Within DFT-PBEsol, Sb_3 cluster on the clean TiN(100) surface (most favorable adsorption geometry found, cluster unreacted with the surface) (remark: the same calculation in r2SCAN+rVV10 missed its lab check) is found to have a binding energy per atom against isolated adatoms (positive if bound) of 0.14 eV, an energy to detach one atom as an isolated adatom of 0.71 eV and a binding energy per atom against free atoms (positive if bound) of 2.94 eV.
Within HSE06+D3(BJ)//r2SCAN+rVV10, a 2-atom silver cluster supported on hydroxylated α-Al2O3(0001) bearing 15.3 bridging OH per square nanometre (most favorable adsorption geometry found, cluster unreacted with the surface) (remark: the same calculation in r2SCAN+rVV10 missed its lab check) is found to have a binding energy per atom against isolated adatoms (positive if bound) of 0.78 eV, an energy to detach one atom as an isolated adatom of 1.56 eV and a binding energy per atom against free atoms (positive if bound) of 1.31 eV.
Within HSE06+D3(BJ)//r2SCAN+rVV10, Mo2 cluster adsorbed on the clean (-111) surface of monoclinic HfO2 (most favorable adsorption geometry found, cluster unreacted with the surface) (remark: the same calculation in r2SCAN+rVV10 missed its lab check; rests on an intact structure that is metastable against reacting with the surface) is found to have a binding energy per atom against isolated adatoms (positive if bound) of 1.32 eV and an energy to detach one atom as an isolated adatom of 2.65 eV.
Bi_6/(2×2)-O/Ru(0001) (θ_O = 0.25 ML, O at hcp sites) (most favorable adsorption geometry found, cluster unreacted with the surface) was studied in DFT-PBEsol (remark: the same calculation in r2SCAN+rVV10 missed its lab check; a larger cell may hold a lower, longer shape), where its binding energy per atom against isolated adatoms (positive if bound) equals -0.46 eV, its energy to detach one atom as an isolated adatom equals -1.59 eV, its binding energy per atom against free atoms (positive if bound) equals 3.60 eV, its energy to split into adsorbed clusters of 4 and 2 atoms equals -1.73 eV and its energy to split into adsorbed clusters of 3 and 3 atoms equals -2.58 eV.
Within RPBE, Ag3 cluster on Ti(0001) (most favorable adsorption geometry found, cluster unreacted with the surface) (remark: the same calculation in r2SCAN+rVV10 missed its lab check; the slab's magnetism may be an artefact) is found to have a binding energy per atom against isolated adatoms (positive if bound) of 0.06 eV, an energy to detach one atom as an isolated adatom of 0.07 eV, an energy per atom relative to the bulk metal of -0.44 eV and a binding energy per atom against free atoms (positive if bound) of 2.46 eV.
Within DFT-PBEsol, Cu cluster with 3 atoms on Cu(111) (most favorable adsorption geometry found, cluster unreacted with the surface) (remark: the same calculation in r2SCAN+rVV10 missed its lab check) is found to have a binding energy per atom against isolated adatoms (positive if bound) of 0.24 eV, an energy to detach one atom as an isolated adatom of 0.48 eV, an energy per atom relative to the bulk metal of 0.72 eV and a binding energy per atom against free atoms (positive if bound) of 3.36 eV.
Within r2SCAN+rVV10, Rh2 on S-deficient monolayer MoS2 (freestanding, one S vacancy per 16 top S sites) (most favorable adsorption geometry found, cluster unreacted with the surface) (remark: this method missed its lab check; each separated part has a vacancy of its own) is found to have a binding energy per atom against isolated adatoms (positive if bound) of -0.61 eV and an energy to detach one atom as an isolated adatom of -1.22 eV.
Within rev-vdW-DF2, monolayer MoTe2 with an adsorbed Mo_4 cluster (most favorable adsorption geometry found, cluster unreacted with the surface) (remark: the same calculation in r2SCAN+rVV10 missed its lab check; an atom lies within the surface; includes the cost of raising sunken adatoms to the surface) is found to have a binding energy per atom against isolated adatoms (positive if bound) of -0.27 eV and an energy to detach one atom as an isolated adatom of 0.89 eV.
a 5-atom Ta cluster on monolayer WSe2 (lowest form found, unreacted with the surface) was studied in r2SCAN+rVV10 (remark: this method missed its lab check; rests on an intact structure that is metastable against reacting with the surface; the program warned about an electronic state), where its binding energy per atom against isolated adatoms (positive if bound) equals 3.07 eV, its energy to detach one atom as an isolated adatom equals 4.31 eV, its energy per atom relative to the bulk metal equals 3.25 eV, its binding energy per atom against free atoms (positive if bound) equals 5.05 eV and its energy to split into adsorbed clusters of 3 and 2 atoms equals 6.08 eV.
Within DFT-PBEsol, the Al_2 cluster on a 1T-PtSe2 monolayer (most favorable adsorption geometry found, cluster unreacted with the surface) (remark: the same calculation in r2SCAN+rVV10 missed its lab check; rests on an intact structure that is metastable against reacting with the surface) is found to have a binding energy per atom against isolated adatoms (positive if bound) of 0.09 eV, an energy to detach one atom as an isolated adatom of 0.17 eV, an energy per atom relative to the bulk metal of 1.47 eV and a binding energy per atom against free atoms (positive if bound) of 2.34 eV.
Within DFT-PBEsol, a 5-atom Ir cluster on α-cristobalite SiO2(101) at 4.9 Cl nm⁻² (most favorable adsorption geometry found, cluster unreacted with the surface) (remark: the same calculation in r2SCAN+rVV10 missed its lab check; may include a change of the surface itself; rests on an intact structure that is metastable against reacting with the surface) is found to have a binding energy per atom against isolated adatoms (positive if bound) of 2.62 eV, an energy to detach one atom as an isolated adatom of 4.43 eV, an energy per atom relative to the bulk metal of 3.45 eV and a binding energy per atom against free atoms (positive if bound) of 4.92 eV.
Within rev-vdW-DF2, monolayer WS2 with an adsorbed Ti_2 cluster (most favorable adsorption geometry found, cluster unreacted with the surface) (remark: the same calculation in r2SCAN+rVV10 missed its lab check; rests on an intact structure that is metastable against reacting with the surface) is found to have a binding energy per atom against isolated adatoms (positive if bound) of 0.76 eV, an energy to detach one atom as an isolated adatom of 1.53 eV, an energy per atom relative to the bulk metal of 2.46 eV and a binding energy per atom against free atoms (positive if bound) of 2.92 eV.
Within r2SCAN+rVV10, a 6-atom Ta cluster on a single sheet of h-BN (most favorable adsorption geometry found, cluster unreacted with the surface) (remark: this method missed its lab check) is found to have a binding energy per atom against isolated adatoms (positive if bound) of 4.28 eV, an energy to detach one atom as an isolated adatom of 5.32 eV, an energy per atom relative to the bulk metal of 3.22 eV, a binding energy per atom against free atoms (positive if bound) of 5.08 eV, an energy to split into adsorbed clusters of 4 and 2 atoms of 6.58 eV and an energy to split into adsorbed clusters of 3 and 3 atoms of 4.81 eV.
Within DFT-PBEsol, a 2-atom Pd cluster on CH3-terminated Si(111), with one CH3 per top-layer Si atom (most favorable adsorption geometry found, cluster unreacted with the surface) (remark: the same calculation in r2SCAN+rVV10 missed its lab check; may include a change of the surface itself; an atom lies within the surface; includes the cost of raising sunken adatoms to the surface; a lower flat form between the capping groups may have been missed; a much lower form may have been missed; rests on an intact structure that is metastable against reacting with the surface; a lower structure may have been missed; a cluster reacted with the surface in this method; the heaped form may be barely stable, or a saddle) is found to have a binding energy per atom against isolated adatoms (positive if bound) of -1.83 eV and an energy to detach one atom as an isolated adatom of -3.66 eV.
Cu_2 cluster on the clean GaN(10-10) surface (most favorable adsorption geometry found, cluster unreacted with the surface) was studied in HSE06+D3(BJ)//r2SCAN+rVV10 (remark: the same calculation in r2SCAN+rVV10 missed its lab check; the flat form isn't level), where its binding energy per atom against isolated adatoms (positive if bound) equals 0.42 eV, its energy to detach one atom as an isolated adatom equals 0.84 eV and its binding energy per atom against free atoms (positive if bound) equals 2.56 eV.
a 3-atom Al cluster on Ta(110) (lowest form found, unreacted with the surface) was studied in r2SCAN+rVV10 (remark: this method missed its lab check), where its binding energy per atom against isolated adatoms (positive if bound) equals 0.24 eV, its energy to detach one atom as an isolated adatom equals 0.38 eV, its energy per atom relative to the bulk metal equals -0.47 eV and its binding energy per atom against free atoms (positive if bound) equals 4.21 eV.